{"compound": "NH₂NH on the (110) surface of molybdenum precovered with 1.7 C₆H₆ species per nm²", "system": "surface cell area 1.75 nm²", "method": "r2SCAN+rVV10//rev-vdW-DF2", "remark": "the same calculation in rev-vdW-DF2 missed its lab check on clean surfaces; the clean surface's cell may differ in width", "change in adsorption energy from the clean surface (positive if weaker) [eV]": 0.34}
{"compound": "HI* on Co/Si-terminated CoSi(100) precovered with 6.0 I*/nm²", "system": "surface cell area 1.17 nm²", "method": "optB88-vdW//rev-vdW-DF2", "remark": "the same calculation in rev-vdW-DF2 missed its lab check on clean surfaces; it binds differently on the clean surface", "change in adsorption energy from the clean surface (positive if weaker) [eV]": 0.41}
{"compound": "SiH₃SiH₂/Si-covered δ-Ni₂Si(100) (b < a < c, Ni-terminated, 13.4 Si/nm²)", "system": "surface cell area 1.05 nm²", "method": "r2SCAN+rVV10//rev-vdW-DF2", "remark": "the same calculation in rev-vdW-DF2 missed its lab check on clean surfaces; the surface itself rearranges; a bond is so stretched that an adsorbate may be little more than its pieces; the clean surface was searched harder than the layer", "change in adsorption energy from the clean surface (positive if weaker) [eV]": 1.83}
{"compound": "Mo(N(CH3)2)4 adsorbed on Si-terminated tetragonal MoSi2(112) precovered with 4.8 I per nm²", "system": "1.65 nm² cell", "method": "r2SCAN+rVV10//rev-vdW-DF2", "remark": "the same calculation in rev-vdW-DF2 missed its lab check on clean surfaces; includes a transfer of charge that depends on the cell, and is probably overstated; an adsorbed state may be short-lived; it binds differently on the clean surface", "change in adsorption energy from the clean surface (positive if weaker) [eV]": 1.50}
{"compound": "adsorbed SiH₃N(CH₃)₂ on the silicon-terminated (10-12) surface of NbSi₂ already bearing 3.9 CH₃O per square nanometer", "system": "surface cell area 1.53 nm²", "method": "optB88-vdW//rev-vdW-DF2", "remark": "the same calculation in rev-vdW-DF2 missed its lab check on clean surfaces; an adsorbed state may be short-lived; it may split as it lands", "change in adsorption energy from the clean surface (positive if weaker) [eV]": 0.32}
{"compound": "AlH(CH3) adsorbed on Al-terminated θ-CuAl2(001) precovered with 3.8 (Cp) per nm²", "system": "surface cell area 1.83 nm²", "method": "RPBE//rev-vdW-DF2", "remark": "the same calculation in rev-vdW-DF2 missed its lab check on clean surfaces; the surface itself rearranges; an adsorbed state may be short-lived; the search may have missed a lower arrangement of the layer; the clean surface's cell may differ in width", "change in adsorption energy from the clean surface (positive if weaker) [eV]": 1.80}
{"compound": "WOCl₃ on Si-terminated tetragonal WSi₂(112) with 14.5 preadsorbed Si atoms/nm²", "system": "surface cell area 1.24 nm²", "method": "rev-vdW-DF2", "remark": "this method missed its lab check on clean surfaces; the surface itself rearranges; the layer rearranges into a lower form than its reference; an adsorbed state may be short-lived; the search may have missed a lower arrangement of the layer", "change in adsorption energy from the clean surface (positive if weaker) [eV]": 0.45}
{"compound": "Ni(iPr-amd)2 adsorbed on Ni/Si-terminated NiSi(111) precovered with 7.8 Ni per nm²", "system": "1.54 nm² cell, iPr-amd: N,N'-diisopropylacetamidinate", "method": "rev-vdW-DF2", "remark": "this method missed its lab check on clean surfaces; the surface itself rearranges; close to its periodic image, so may depend on the cell's size; it binds differently on the clean surface", "change in adsorption energy from the clean surface (positive if weaker) [eV]": -0.72}